When TaSn$_2$ScO$_6$ (Pmm2) is calculated with PBE, the lowest optical phonon at the zone centre (negative if imaginary) is -130.8 cm⁻¹, the mean electronic relative permittivity is 6.120 and the long-wavelength refractive index (mean over directions) is 2.474.

We ran SevenNet-l3i5 (machine-learned potential) on LaB$_6$ (Pm$\bar{3}$m) (on the lattice of SrB6) and found that its lowest optical phonon at the zone centre (negative if imaginary) is 104.7 cm⁻¹.